Simulation summary

atomic oxygen adsorbed on molybdenum (321) with oxygen preadsorbed at 13.2 atoms/nm², 1.67 nm² cell | r²SCAN+rVV10//rev-vdW-DF2 (remark: the same calculation in rev-vdW-DF2 missed its lab check on clean surfaces; the layer rearranges into a lower form than its reference; the clean surface's cell may differ in width) | change in adsorption energy from the clean surface (positive if weaker): -0.02 eV
SiH3CH3 on Si-terminated C54 TiSi2(111) with a preadsorbed chlorine density of 10.3 × 10¹⁴ atoms/cm², 1.36 nm² cell | rev-vdW-DF2 (remark: this method missed its lab check on clean surfaces; the surface itself rearranges; the layer rearranges into a lower form than its reference; may include a further rebuilding of the surface; it binds differently on the clean surface) | change in adsorption energy from the clean surface (positive if weaker): 0.17 eV
O2 adsorbed on Ir(211) precovered with 9.1 O per nm², 1.09 nm² cell | r²SCAN+rVV10//rev-vdW-DF2 (remark: the same calculation in rev-vdW-DF2 missed its lab check on clean surfaces; the layer rearranges into a higher form than its reference, and a lower one may exist; it may split as it lands; the layer has a lower arrangement that the search missed; the search may have missed a lower arrangement of the layer) | change in adsorption energy from the clean surface (positive if weaker): 1.32 eV
SiH3SiH2 adsorbate on the Si termination of TaSi2(10-12) with an existing CH3 adlayer (7.9 CH3 nm⁻²), 1.53 nm² cell | r²SCAN+rVV10//rev-vdW-DF2 (remark: the same calculation in rev-vdW-DF2 missed its lab check on clean surfaces; the surface itself rearranges; the layer rearranges into a higher form than its reference, and a lower one may exist; an adsorbed state may be short-lived; the layer has a lower arrangement that the search missed; the clean surface was searched harder than the layer) | change in adsorption energy from the clean surface (positive if weaker): 0.79 eV
CHOH on O-precovered Ru(0001) (9.8 O/nm²), 1.02 nm² cell | RPBE//rev-vdW-DF2 (remark: the same calculation in rev-vdW-DF2 missed its lab check on clean surfaces; an adsorbed state may be short-lived) | change in adsorption energy from the clean surface (positive if weaker): 0.14 eV
Rh(hfac)(CO)2 adsorbed on Rh(211) precovered with 5.6 CO per nm², 1.78 nm² cell, hfac: hexafluoroacetylacetonate | optB88-vdW//rev-vdW-DF2 (remark: the same calculation in rev-vdW-DF2 missed its lab check on clean surfaces; it binds differently on the clean surface) | change in adsorption energy from the clean surface (positive if weaker): 1.37 eV
NbBr5 on the Si-terminated (10-12) surface of NbSi2 precovered with 9.8 H/nm², 1.53 nm² cell | RPBE//rev-vdW-DF2 (remark: the same calculation in rev-vdW-DF2 missed its lab check on clean surfaces; the surface itself rearranges; the layer rearranges into a higher form than its reference, and a lower one may exist; it may split as it lands; an adsorbed state may be short-lived) | change in adsorption energy from the clean surface (positive if weaker): 1.50 eV
SiH3 at Si-terminated MoSi2(112) (tetragonal polymorph) precovered by 2.4 (CH3)3CN per nm², 1.65 nm² cell | optB88-vdW//rev-vdW-DF2 (remark: the same calculation in rev-vdW-DF2 missed its lab check on clean surfaces; the clean surface's cell may differ in width) | change in adsorption energy from the clean surface (positive if weaker): 0.31 eV